Calculations on an O vacancy holding one H (charge 0; as H on metal; the missing O was bonded to 2 In, 1 Ga and 1 Zn; nearest metals Zn at 1.7 Å, Ga at 1.9 Å, In at 2.3 Å, In at 2.6 Å and In at 3.9 Å) in InGaZnO4 (amorphous, low density, 5.24 g/cm³) with r²SCAN (remark: not checked against measurements; a learned potential made the glass; this form is never the stable one in HSE06) yield a standard deviation of the complete electron paramagnetic resonance line shape from hyperfine coupling to indium, gallium and hydrogen nuclei of 81.0 mT, a root-mean-square width of the entire electron spin resonance spectrum arising from indium, gallium and hydrogen hyperfine interactions (neglecting the nucleus that broadens it most) of 50.0 mT and a participation ratio P of the spin distribution (~170-atom cell, whole cell = 1) of 0.045.